crystal; theory; remark; result
substitutional Fe–Se vacancy complex, with Fe at the W site, in freestanding monolayer 2H-WSe2; r2SCAN+rVV10; "a lower bound, as the guest's own compounds aren't counted; not checked against measurements"; "E^f(q = 0) at the W-rich limit, Fe chemical potential set by bulk bcc Fe 3.71 eV; E^f(q = 0) at the Se-rich limit, Fe chemical potential set by bulk bcc Fe 2.90 eV"
Sn_Hf defect in a free-standing 1T-HfS2 monolayer; DFT-HSE06; "a lower bound, as the guest's own compounds aren't counted; not checked against measurements"; "E^f[D^0] at the Hf-rich limit, with α-Sn as the Sn reservoir 4.43 eV; E^f[D^0] at the S-rich limit, with α-Sn as the Sn reservoir -0.88 eV"
freestanding monolayer h-BN with Na substituted at the B site; r2SCAN+rVV10; not checked against measurements; E_form (neutral, ref. bcc Na and α-B) 7.02 eV
H interstitial within a freestanding 1T-PtSe2 monolayer; rev-vdW-DF2; not checked against measurements; E^f[D^0] with H2(g) as the reservoir 0.93 eV
O_Se defect in a free-standing 1T-ZrSe2 monolayer; rev-vdW-DF2; not checked against measurements; defect formation energy in the neutral charge state, with chemical potentials set by O2 gas and solid Se -2.89 eV
Pb_S defect in a free-standing 2H-MoS2 monolayer; rev-vdW-DF2; "a lower bound, as the guest's own compounds aren't counted; not checked against measurements"; "formation energy in charge state 0, Mo-rich conditions, with Pb in equilibrium with fcc Pb 1.38 eV; formation energy in charge state 0, S-rich conditions, with Pb in equilibrium with fcc Pb 2.72 eV"
substitutional P on one S site with an adjacent S vacancy on the opposite side of free-standing monolayer 2H-WS2; DFT-HSE06; not checked against measurements; formation energy when neutral (from black P and α-S) 5.07 eV
substitutional Ge on the Sn site in a freestanding puckered SnS monolayer; DFT-HSE06; not checked against measurements; formation energy when neutral (from diamond-structure Ge and α-Sn) 0.41 eV
In-site B in free-standing InSe single layer; DFT-HSE06; "a lower bound, as the guest's own compounds aren't counted; not checked against measurements"; "E^f[D^0] at the In-rich limit, with α-B as the B reservoir 2.00 eV; E^f[D^0] at the Se-rich limit, with α-B as the B reservoir 0.71 eV"
W on Mo's site beside a vacancy of Se in free-standing monolayer 2H-MoSe2; DFT-HSE06; not checked against measurements; formation energy when neutral (from bcc W, bcc Mo and solid Se) 3.20 eV
Sn_Hf defect in a free-standing 1T-HfSe2 monolayer; r2SCAN+rVV10; "a lower bound, as the guest's own compounds aren't counted; not checked against measurements"; "E^f[D^0] at the Hf-rich limit, with α-Sn as the Sn reservoir 3.76 eV; E^f[D^0] at the Se-rich limit, with α-Sn as the Sn reservoir -0.65 eV"
Au adatom on freestanding monolayer 1T-SnS2; DFT-HSE06; not checked against measurements; zero-charge defect formation energy, bulk fcc gold reservoir 1.65 eV
lone Ti adatom on free-standing Cairo-pentagonal monolayer PdSe2; rev-vdW-DF2; not checked against measurements; neutral defect formation energy (hcp titanium reference) -0.30 eV
Ga-site Al in free-standing GaTe single layer; rev-vdW-DF2; not checked against measurements; formation energy when neutral (from fcc Al and solid Ga) -0.18 eV
free-standing ML GaSe containing one (OH)_Se center; rev-vdW-DF2; not checked against measurements; formation energy when neutral (from O2 gas, H2 gas and solid Se) -0.54 eV
Cd_Sn defect in a free-standing 1T-SnSe2 monolayer; rev-vdW-DF2; not checked against measurements; formation energy when neutral (from hcp Cd and α-Sn) 1.21 eV